| formula | symmetry | case | method | remark | result |
|---|---|---|---|---|---|
| short-circuited capacitor of tetragonal P4mm BaTiO3(001) with Ir-terminated IrAl(001) electrodes | - | 16 cation planes thick, ending in TiO2 below and BaO above, CsCl-type IrAl strained to fit the film, abrupt single-domain model | TASK on r2SCAN+rVV10 geometries | not checked against measurements; the electrode is strained by up to 6.2%; carriers spilled into the film in r2SCAN+rVV10, so barriers and fields reflect a pinned band edge, not the interface; such voltages were far off in lab checks, mostly with the wrong sign | built-in voltage Vbi (top minus bottom electron barrier, D = 0) 0.11 V |
| amorphous TiO2 with 4.1 OH per nm² | - | reaction O-H* + TiCl4 → O-TiCl3* + HCl, 1.46 nm² cell, gas at 10 Pa | transition-state theory on r2SCAN+rVV10 | this method missed its lab check on sticking probabilities; a higher saddle may lie on the way; one patch of a glass that a learned potential made | log10(k_rev/s⁻¹) at 250 °C 11.0; log10 of the reaction probability at 250 °C 0.0 |
| rhombohedral InGaZnO4 (R3m) with W substituting for 25% of the In (3.1×10²¹ dopants per cm³) | - | crystalline, separate Ga and Zn layers, periodic dopants (q = 0), undoped r2SCAN cell, w/o SOC | r²SCAN | the same calculation in HSE06 missed its lab check; dopant states pin the Fermi level, so the carrier count is an estimate | EF − EV 2.783 eV; optical band gap widening 1.039 eV |
| the gas-phase dissociative ionization e⁻ + Ge(SiH3)4 → Ge(SiH3)3⁺ + SiH3 + 2 e⁻ | - | - | CCSD(T)//ωB97X-D3(BJ) | not checked against measurements | 0 K thermochemical limit for the reaction 10.12 eV |
| isolated neutral Se–Rh diatomic system | - | lowest state identified, spin-unrestricted SCF | scalar-relativistic r2SCAN | - | mean-square total spin ⟨S²⟩ at a distance of 0.3 Å 1.77; mean-square total spin ⟨S²⟩ at a distance of 0.35 Å 0.75; mean-square total spin ⟨S²⟩ at a distance of 0.4 Å 0.75; mean-square total spin ⟨S²⟩ at a distance of 0.45 Å 0.76; mean-square total spin ⟨S²⟩ at a distance of 0.5 Å 0.76; mean-square total spin ⟨S²⟩ at a distance of 0.6 Å 0.76 |
| regular In–O bond near the interface between amorphous InGaZn4O7 and amorphous HfO2 on top of it | - | 0.7 Å into the amorphous InGaZn4O7 from interface 2, total charge 0, reaction: among the atoms of In-O + H2O, a step that breaks Zn-O, O-Hf, Hf-O, Hf-O and O-H and forms In-O, Zn-O, Hf-O and O-H | r2SCAN+rVV10 + transition-state theory with a kT/h prefactor | one path at one site in one model; a more direct path may be much lower; not checked against measurements | log10(k_forward [s⁻¹]), ZPE included, at 125 °C 7.6; log10(k_forward [s⁻¹]), ZPE included, at 400 °C 10.0; base-10 logarithm of the reverse rate constant (s⁻¹) including zero-point energy at 125 °C 7.6; base-10 logarithm of the reverse rate constant (s⁻¹) including zero-point energy at 400 °C 10.0 |
| clean Pt(111) surface | - | reaction Mo(CO)6 → Mo(CO)5* + CO*, surface cell area 1.07 nm² | optB88-vdW//r2SCAN+rVV10 | r2SCAN+rVV10 missed its lab check on barriers; a lower, reacted state exists; its electronic state is in doubt | activation energy Ea referenced to the adsorbed state 0.09 eV |
| dissociation of adsorbed Mo(C2H5)I3 into adsorbed Mo(C2H4)I3 and H on Mo(110) | - | - | harmonic transition-state theory on optB88-vdW//rev-vdW-DF2 | the same calculation in rev-vdW-DF2 missed its lab check on barriers | log10 k_fwd (s⁻¹) at 200 °C 5.9; log10 k_fwd (s⁻¹) at 300 °C 7.0; log10 k_fwd (s⁻¹) at 400 °C 7.8; log10 of the reverse rate coefficient in s⁻¹ per surface site at 300 °C, for unit coverages of the reacting species 1.2 |
| H3PO4-mediated Si–N bond cleavage in the Si(NH2)3-NHSi(OH)3 cluster model of SiN_x in water | - | 3 extra explicit H2O, [etchant] = 1 M, associative alternative to the lowest pathway found | ωB97M-V/SMD//B3LYP-D4 | this method missed its lab check; ωB97M-V's Si-N barriers are far below those from measured etch rates | overall free-energy barrier ΔG‡ (25 °C, largest climb from the reactants or any earlier minimum) 56.4 kJ mol⁻¹ |
| 4H-SiC | P63mc | interstitial Fe, net spin 1 μB at charge -1 and 0 μB at charge -2 | r²SCAN | such values missed their lab check | free-to-bound emission linewidth at 0 K (hole capture in charge state -2) 0.37 eV |
| gallium monoarsenide (GaAs) | F-43m, #216 | (111)[11-2] shear superimposed on a constant hydrostatic tensile stress of 2 GPa, other stress components relaxed, stress and strain relative to the hydrostatic state | r²SCAN | - | ε⊥ (normal to the slip plane) at shear strain γ = 21% 0.3 %; ε⊥ (normal to the slip plane) at shear strain γ = 24.5% 0.2 %; ε⊥ (normal to the slip plane) at shear strain γ = 28% 0.1 %; ε⊥ (normal to the slip plane) at shear strain γ = 31.5% -0.1 %; ε⊥ (normal to the slip plane) at shear strain γ = 35% -0.4 %; ε⊥ (normal to the slip plane) at shear strain γ = 38.5% -0.7 % |
| intermediate of the gas-phase silylation Ir(acac)(CO)2 + SiH2Cl2 → Ir(SiHCl2)(CO)2 + Hacac | - | singlet, whose only reacting bonds are the old Ir-O and the new Ir-Si; Hacac: acetylacetone (enol), acac: acetylacetonate | ωB97X-D3(BJ) | - | S_rel (298 K, 1 bar, separated reactants as zero) -160.4 J/(mol K); Ir–H bond length (additional bond between the reactants) 1.61 Å; Mayer bond index of the additional Ir–H bond joining the two reactants 0.82; Hirshfeld fragment charge (first reactant) 0.20 e |